At the r2SCAN+rVV10 level, Ag2Al2SeS3 [C2] shows a bulk modulus of 70 GPa.
According to RPBE, the ferrous aluminate spinel (1 0 0) surface has an adsorption energy of COOH by RPBE of -1.32 eV, an adsorption energy of HCOO by RPBE of -2.50 eV and an adsorption energy of COOH less that of HCOO by RPBE of 1.172 eV.